DD-PBE0 gives Al3AsSb2 (P3m1) (under an applied pressure of 1 GPa) a computed bandgap energy of 0.88 eV.
PET-OMat-S (machine-learned potential) gives Cd2HgZnS4 (R3m) a lowest ω_opt(Γ) (< 0 if imaginary) of 27.16 cm-1.
r²SCAN+rVV10 predicts that MoTiSe2Te2 (P2/m) (remark: without LO-TO splitting) has a top zone-centre optical mode of 302 cm-1.
r2SCAN predicts that CaMg2NBi (P4/mmm) has a cell volume per atom of 19.2 Å³/atom.
GFN1-xTB (tight binding) predicts that Ge3C (R-3m) (remark: without LO-TO splitting) has a top zone-centre optical mode of 547 cm-1.
HSE06 predicts that CsPSSe2 (Immm) (uniaxial [100] strain of -1.6%) has a computed bandgap energy of 2.34 eV.
r2SCAN predicts that Ba2ZrSnO6 (Fm-3m) has a cell volume per atom of 14.5 Å³/atom.
PBEsol+D3(BJ) gives AuGaSe2 (P-4m2) an E_f of -0.20 eV/atom.